Computed values

Q: What does HSE06 give for the (11-1) surface of Ca3La2Si4 (P21/c) (ending in half a plane of Ca over La, from the bulk band edges)?
A: The ionization potential (IP) is 2.47 eV.

Task: estimate the r²SCAN result for the (110) surface plane of orthorhombic CuMnCrO4 (Imma, No. 74) (terminated by half a layer of Cu over 2 O, from the bulk band edges).
Answer: ionization potential (IP) 4.59 eV

Q: What does r²SCAN give for the (201) surface of cubic Y2O3 (Ia-3) (ending in O over Y, YO2, 2 O and O, from the bulk band edges)?
A: The ionization potential (IP) is 6.07 eV.

Q: What does HSE06 give for the (001) surface plane of alpha-strontium pyrovanadate (terminated by O over SrO3, from the bulk band edges)?
A: The ionization potential (IP) is 7.45 eV.

Q: What does HSE06 give for the (001) surface plane of monoclinic Ge(SO3)2 (P21/c, No. 14) (terminated by half a layer of O over S, O, O, Ge, O, O, S and 2 O, from the bulk band edges)?
A: The ionization potential (IP) is 9.68 eV.

Q: What does HSE06 give for the (100) surface of Na(CH4ON2)Cl·H2O (C2) (ending in H over H and N, from the bulk band edges)?
A: The ionization potential (IP) is 6.33 eV.

Task: estimate the HSE06 result for the (100) surface plane of triclinic C8H9CoNO6 (P-1, No. 2) (terminated by H (out of CH) over O, H, H, O, H, HN, O, CoH, C (out of CH) and HO, from the bulk band edges).
Answer: ionization potential (IP) 5.84 eV

Task: estimate the HSE06 result for the (10-2) surface plane of monoclinic Sr2CoF6 (P21/c, No. 14) (terminated by F over F and Sr, from the bulk band edges).
Answer: ionization potential (IP) 7.05 eV

Q: What does r²SCAN give for the (0001) surface plane of rhombohedral GaAl3O6 (R-3, No. 148) (terminated by Al over 3 O, Al and Al, from the bulk band edges)?
A: The ionization potential (IP) is 7.10 eV.

Task: estimate the HSE06 result for the (111) surface plane of cubic Ba2ZnMoO6 (Fm-3m, No. 225) (terminated by half a layer of Zn over BaO3, from the bulk band edges).
Answer: ionization potential (IP) 5.50 eV

Task: estimate the HSE06 result for the (100) surface plane of monoclinic KV(SO4)2 (C2/m, No. 12) (terminated by O over O, from the bulk band edges).
Answer: ionization potential (IP) 8.35 eV

Q: What does HSE06 give for the (101) surface plane of tetragonal Zn2SnGeP4 (I-4, No. 82) (terminated by half a layer of P over Zn, from the bulk band edges)?
A: The ionization potential (IP) is 5.11 eV.

Task: estimate the r2SCAN+U result for the (0001) surface plane of trigonal NiSnTeO6 (P-31c, No. 163) (terminated by half a layer of Sn over 3 O, from the bulk band edges).
Answer: ionization potential (IP) 7.22 eV

Task: estimate the HSE06 result for the (101) surface plane of rutile manganese(II) fluoride (P42/mnm, No. 136) (terminated by F over Mn, from the bulk band edges).
Answer: ionization potential (IP) 7.14 eV

Task: estimate the r²SCAN result for the (100) surface plane of olivine-type Mg2SiS4 (Pnma, No. 62) (terminated by Mg over 2 S, from the bulk band edges).
Answer: ionization potential (IP) 7.16 eV

Task: estimate the r²SCAN result for the (001) surface plane of tetragonal Si2BP (I-42d, No. 122) (terminated by 2 Si over BP, from the bulk band edges).
Answer: ionization potential (IP) 5.18 eV

Q: What does HSE06 give for the (001) surface plane of monoclinic rubidium iron pyrophosphate (RbFeP2O7) (P21/c, No. 14) (terminated by half a layer of O over half a layer of O and Rb, from the bulk band edges)?
A: The ionization potential (IP) is 8.62 eV.

Task: estimate the HSE06 result for the (010) surface plane of orthorhombic BaGdAuSe3 (Cmcm, No. 63) (terminated by half a layer of Ba over 2 Se, from the bulk band edges).
Answer: ionization potential (IP) 2.90 eV

Q: What does r²SCAN give for the (110) surface plane of cubic Sr2OsH6 (Fm-3m, No. 225) (terminated by 2 H over Sr2OsH2, from the bulk band edges)?
A: The ionization potential (IP) is 4.35 eV.

Task: estimate the r²SCAN result for the (010) surface plane of thortveitite-type magnesium pyrophosphate (terminated by Mg over 2 O, from the bulk band edges).
Answer: ionization potential (IP) 6.86 eV

Task: estimate the r²SCAN result for the (041) surface of Sr2SnS5 (P21212) (ending in 2 S (out of SnS5) over Sr4S3, 2 S, SnS3 (out of SnS5) and Sn, from the bulk band edges).
Answer: ionization potential (IP) 5.56 eV

Q: What does HSE06 give for the (110) surface plane of orthorhombic MgHf2O5 (Cmcm, No. 63) (terminated by 2 O over O, from the bulk band edges)?
A: The ionization potential (IP) is 7.75 eV.

Q: What does HSE06 give for the (10-11) surface plane of rhombohedral Y3InO6 (R-3, No. 148) (terminated by half a layer of In over YO, from the bulk band edges)?
A: The ionization potential (IP) is 6.53 eV.

Task: estimate the r2SCAN+rVV10 result for the (001) surface plane of tetragonal BaMn2Bi2 (I4/mmm, No. 139) (terminated by half a layer of Ba over Bi, from the bulk band edges).
Answer: ionization potential (IP) 1.87 eV

Q: What does HSE06 give for the (11-1) surface plane of monoclinic BaNi(SO4)2 (C2/m, No. 12) (terminated by half a layer of BaO2 over SO, from the bulk band edges)?
A: The ionization potential (IP) is 7.23 eV.

Task: estimate the HSE06 result for the (110) surface plane of kappa-aluminum oxide (terminated by AlO (out of Al5O8) over Al4O7 (out of Al5O8) and Al6O8, from the bulk band edges).
Answer: ionization potential (IP) 8.06 eV

Q: What does r²SCAN give for the (110) surface plane of Yb2MgS4 thiospinel (terminated by 0.5 S (out of YbS2) over YbMgS2, from the bulk band edges)?
A: The ionization potential (IP) is 6.61 eV.

Q: What does r2SCAN+rVV10 give for the (103) surface plane of stannite Ag2CdSnS4 (terminated by Ag over S, from the bulk band edges)?
A: The ionization potential (IP) is 5.74 eV.

Task: estimate the r²SCAN result for the (01-15) surface plane of rhombohedral CaAg2(CO3)2 (R-3, No. 148) (terminated by O over O and O, from the bulk band edges).
Answer: ionization potential (IP) 5.61 eV

Task: estimate the r²SCAN result for the (001) surface plane of m-zirconium dioxide (terminated by O over O and Zr, from the bulk band edges).
Answer: ionization potential (IP) 7.50 eV

Q: What does r²SCAN give for the (001) surface plane of monoclinic RbNaLi6Si2O8 (C2/m, No. 12) (terminated by Rb over 2 O, from the bulk band edges)?
A: The ionization potential (IP) is 4.15 eV.

Q: What does HSE06 give for the (010) surface of RuSbTe (P21) (ending in Te over Ru, from the bulk band edges)?
A: The ionization potential (IP) is 5.21 eV.